Compound; Space group; Functional; Remark; Result; expt.
scheelite-type lead tungstate; -; PET-OMat-S (machine-learned potential); without LO-TO splitting; highest optical phonon frequency at Γ 852 cm^-1; highest zone-centre phonon = 905 cm⁻¹ (scheelite, Ag W-O stretch, Raman)
InGa2AlSb4; Amm2; DFT (r2SCAN); -; cell volume per atom 30.5 A^3/atom; -